{"compound": "CsHgBiF6", "space_group": "P312", "system": "(11-20) surface, 9.4 Å film", "method": "HSE12+SOC", "calculated minimum direct band gap [eV]": 4.901}
{"compound": "Ti3In", "space_group": "Fm-3m", "system": "neutral In-on-Ti antisite (next to 4 In and 4 Ti), 32-atom cell", "method": "HSE06", "remark": "doubtful", "total magnetic moment per cell [Bohr magnetons]": 21.64}
{"compound": "Ga2AlSb3", "space_group": "Cmc21", "method": "r²SCAN", "lattice parameter a [Å]": 13.01, "lattice parameter b [Å]": 7.496, "cell parameter along the c axis [Å]": 7.143}
{"compound": "BaPt4Si4", "space_group": "I4/m", "system": "(001) surface, 6.9 Å film", "method": "MS0", "average DOS within approximately ±0.2 eV of the Fermi level [states/eV per atom]": 0.430}
{"compound": "BaPd2Ge", "space_group": "P63/mmc", "system": "neutral Pd on the Ge site, 32-atom cell, from the pure elements", "method": "PET-OMat-S (machine-learned potential)", "ΔE_f [eV]": 0.8}
{"compound": "La3Pt2In3", "space_group": "P-62m", "system": "substitutional Gd on the La site, 1 in 9", "method": "r²SCAN", "remark": "doubtful: it includes the strain energy of another functional's geometry", "energy of substitution [eV]": 0.1}
{"compound": "NbPd2Al3", "space_group": "P4/mmm", "system": "(101) surface, 14.1 Å film", "method": "WC", "average DOS within approximately ±0.2 eV of the Fermi level [states/eV per atom]": 0.412}
{"compound": "MgCd5ZnTe7", "space_group": "R3m", "system": "neutral Te vacancy (site 6 of 7), 42-atom cell, from the pure elements", "method": "HSE06", "ΔE_f [eV]": 2.9}
{"compound": "Ca2Ag", "space_group": "Pnma", "method": "PET-OMAD-S (machine-learned potential)", "volume per atom [Å³ per atom]": 32}
{"compound": "VNbO4", "space_group": "I41/a", "system": "(001) surface, 10.1 Å film", "method": "r²SCAN", "mean NN distance [Å]": 1.901, "separation of the film's two opposite outermost atomic planes [Å]": 9.815, "separation of the closest pair of atoms [Å]": 1.865}
{"compound": "CuAu2Te4", "space_group": "C2/m", "system": "(110) surface, 7.9 Å film", "method": "LDA", "average DOS within approximately ±0.2 eV of the Fermi level [states/eV per atom]": 0.390}
{"compound": "KIrS2", "space_group": "R-3m", "system": "(11-20) surface, 3.7 Å film", "method": "PBEsol", "workfunction [eV]": 3.4}
{"compound": "RuIrCo4", "space_group": "Amm2", "system": "(010) surface, 6.5 Å film", "method": "PBEsol", "mean NN distance [Å]": 2.400, "separation of the film's two opposite outermost atomic planes [Å]": 5.168, "separation of the closest pair of atoms [Å]": 2.322}
{"compound": "BaCoRhGe2", "space_group": "I-4m2", "method": "PET-OMat-S (machine-learned potential)", "volume per atom [Å³ per atom]": 21}
{"compound": "MgHg2S3", "space_group": "Imm2", "system": "substitutional In on the Hg site, 1 in 10", "method": "rVV10", "calculated max. energy gap near E_F [eV]": 0.470, "calculated energy separation between the highest filled and lowest empty states [eV]": 0.000}
{"compound": "Mg3PdAu5Zn3", "space_group": "Imm2", "method": "HSE06", "remark": "doubtful: the cell and its end members may not have kept one structure", "ΔE_mix vs. I4/mmm MgPd2Zn and I4/mmm MgAu2Zn [meV per atom]": 0.704}